Calculated properties

O6 Si2 Sn1 (C2, #5), -0.5% uniaxial deformation along [100]; rigid-ion Morse (force field); strain energy E<sub>s</sub> 0.061 meV atom⁻¹; σ<sub>uniaxial</sub> (tensile > 0) -0.224 GPa
Cd5ZnS3Se3 (P3m1), +1% biaxial strain in the (0001) plane; Stillinger-Weber (force field); strain energy E<sub>s</sub> 2.000 meV atom⁻¹; mean in-plane normal stress in the tension-positive convention 1.249 GPa
C4 Sn3 Zr1 (P-43m, #215), +1% uniaxial deformation along [001]; RPBE (remark: doubtful: it includes the strain energy of another functional's geometry); strain energy E<sub>s</sub> -1.148 meV atom⁻¹
C6 Cd1 Cs2 Fe1 N6 (Fm-3m, #225), +2.4% isotropic strain within the (001) plane; SevenNet-0 (machine-learned potential); strain energy E<sub>s</sub> 3.967 meV atom⁻¹; mean in-plane normal stress in the tension-positive convention 1.294 GPa
MgPt (P213), -1% biaxial strain in the (001) plane; SevenNet-l3i5 (machine-learned potential); strain energy E<sub>s</sub> 0.909 meV atom⁻¹; mean in-plane normal stress in the tension-positive convention -0.857 GPa
A-type lanthanum oxide, -1.6% isotropic strain within the (0001) plane; DFT-PBEsol; strain energy E<sub>s</sub> 6.441 meV atom⁻¹; mean in-plane normal stress in the tension-positive convention -4.012 GPa
zinc sulfide (P3m1, #156), +0.8% uniaxial deformation along [1-100]; PET-OMat-S (machine-learned potential); strain energy E<sub>s</sub> 0.404 meV atom⁻¹; σ<sub>uniaxial</sub> (tensile > 0) 0.777 GPa
LaBiAl2O6 (I-42m), +2.4% biaxial strain in the (001) plane; DFT-PBE; strain energy E<sub>s</sub> 10.64 meV atom⁻¹; mean in-plane normal stress in the tension-positive convention 6.294 GPa
Pb2ZrTiO6 (Pmm2), +1% biaxial strain in the (010) plane; SevenNet-0 (machine-learned potential); strain energy E<sub>s</sub> 1.153 meV atom⁻¹; mean in-plane normal stress in the tension-positive convention 1.241 GPa
Hg5S4Te (I-4m2), +3% biaxial strain in the (100) plane, other dimensions held; DFT (r2SCAN); strain energy E<sub>s</sub> 17.00 meV atom⁻¹; mean in-plane normal stress in the tension-positive convention 3.105 GPa
Al1 In1 O3 (P6<sub>3</sub>/mmc, #194), (10-10) biaxial strain, ε<sub>∥</sub> = +2%, ε<sub>⊥</sub> = 0; PET-OMAD-S (machine-learned potential); strain energy E<sub>s</sub> 11.28 meV atom⁻¹; mean in-plane normal stress in the tension-positive convention 7.897 GPa
calcium chloride (Fm-3m, #225), shear strain of +3.38% between the [110] and [001] directions; DFT-PBEsol; strain energy E<sub>s</sub> 0.591 meV atom⁻¹; τ<sub>shear</sub> 0.230 GPa
cubic perovskite strontium titanate, under uniaxial strain of +2.4% in the [110] direction, other dimensions fixed; rigid-ion Morse (force field); strain energy E<sub>s</sub> 6.499 meV atom⁻¹; σ<sub>uniaxial</sub> (tensile > 0) 6.999 GPa
Al7 Au3 Lu1 (R-3c, #167), -1% uniaxial deformation along [11-20]; PET-OMat-S (machine-learned potential); strain energy E<sub>s</sub> 0.785 meV atom⁻¹; σ<sub>uniaxial</sub> (tensile > 0) -1.391 GPa
strontium digallide (P6/mmm, #191), +1.6% uniaxial deformation along [1-100]; PET-OMAD-S (machine-learned potential); strain energy E<sub>s</sub> 1.615 meV atom⁻¹; σ<sub>uniaxial</sub> (tensile > 0) 1.279 GPa
Cd1 Se2 Sn1, two-dimensional (2D) nanosheet, uniaxial strain of +1.5% parallel to the shortest primitive vector; MACE-MPA-0+D3(BJ) (machine-learned potential); strain energy E<sub>s</sub> 0.821 meV atom⁻¹; uniaxial stress (tension positive) 0.307 N/m
S5 Te1 W3, two-dimensional (2D) nanosheet, in-plane strain: -0.75%, biaxial; DFT-PBEsol; strain energy E<sub>s</sub> 1.941 meV atom⁻¹; average in-plane stress (tensile positive) -1.296 N/m
Ge3 Si1 (P3m1, #156), +0.75% isotropic strain within the (0001) plane; DFT-PBE; strain energy E<sub>s</sub> 1.345 meV atom⁻¹; mean in-plane normal stress in the tension-positive convention 1.231 GPa
MgCdHg2Te4 (Pmm2), +1.5% uniaxial strain along [001], other dimensions held; DFT (r2SCAN); strain energy E<sub>s</sub> 1.117 meV atom⁻¹; σ<sub>uniaxial</sub> (tensile > 0) 0.733 GPa
Co1 F4 Na1 (Cmmm, #65), -1.5% isotropic strain within the (001) plane; MACE-MPA-0 (machine-learned potential); strain energy E<sub>s</sub> 1.528 meV atom⁻¹; mean in-plane normal stress in the tension-positive convention -1.199 GPa
Ge1 O4 Sn1 (Pmn2<sub>1</sub>, #31), (001) biaxial strain, ε<sub>∥</sub> = -2.4%, ε<sub>⊥</sub> = 0; rigid-ion Morse (force field); strain energy E<sub>s</sub> 23.06 meV atom⁻¹; mean in-plane normal stress in the tension-positive convention -15.25 GPa
Sr2Ag5Zn5 (P6mm), +1.5% biaxial strain in the (0001) plane; PET-OMat-S (machine-learned potential); strain energy E<sub>s</sub> 2.374 meV atom⁻¹; mean in-plane normal stress in the tension-positive convention 1.181 GPa
Ge3Si13 (Cm), -0.8% biaxial strain in the (001) plane; Tersoff (force field); strain energy E<sub>s</sub> 1.385 meV atom⁻¹; mean in-plane normal stress in the tension-positive convention -1.373 GPa
Mo3 S7 Se1 W1 (P3m1, #156), -3% uniaxial deformation along [1-100]; GFN1-xTB (tight binding) (remark: doubtful: it relaxed to a cell whose proportions differ from the given one's by over 8%); strain energy E<sub>s</sub> 8.060 meV atom⁻¹; σ<sub>uniaxial</sub> (tensile > 0) -4.971 GPa
Sn3Ge4C (P3m1), -0.75% biaxial strain in the (10-10) plane; DFT-PBE; strain energy E<sub>s</sub> 1.290 meV atom⁻¹; mean in-plane normal stress in the tension-positive convention -0.982 GPa
Mn2 O7 Si1 Te1 (Cm, #8), -2.4% isotropic strain within the (001) plane; PET-OMat-S (machine-learned potential); strain energy E<sub>s</sub> 8.116 meV atom⁻¹; mean in-plane normal stress in the tension-positive convention -4.517 GPa
antiperovskite Ti<sub>3</sub>AlN, (001) biaxial strain, ε<sub>∥</sub> = +1.5%, ε<sub>⊥</sub> = 0; DFT-PBE; strain energy E<sub>s</sub> 6.288 meV atom⁻¹; mean in-plane normal stress in the tension-positive convention 4.653 GPa
Al1 Ga1 In2 N4 (Pm, #6), +2% isotropic strain within the (010) plane; MACE-MPA-0 (machine-learned potential); strain energy E<sub>s</sub> 9.169 meV atom⁻¹; mean in-plane normal stress in the tension-positive convention 5.450 GPa
Ag3Cu4Al3 (P3m1), +1.5% biaxial strain in the (0001) plane; DFT (r2SCAN) (remark: doubtful); strain energy E<sub>s</sub> 3.610 meV atom⁻¹
Ge1 N4 Si2 (Pm, #6), +1.6% isotropic strain within the (001) plane; PET-MAD-S 1.6 (machine-learned potential); strain energy E<sub>s</sub> 7.389 meV atom⁻¹; mean in-plane normal stress in the tension-positive convention 6.543 GPa
Al1 B1 In2 N4 (I-4, #82), +1% isotropic strain within the (001) plane; DFT-PBEsol; strain energy E<sub>s</sub> 1.576 meV atom⁻¹; mean in-plane normal stress in the tension-positive convention 2.335 GPa
Hf2Zr3O10 (C2/m), +3% shear strain between [001] and [010]; DFT (r2SCAN); strain energy E<sub>s</sub> 2.241 meV atom⁻¹; τ<sub>shear</sub> 2.208 GPa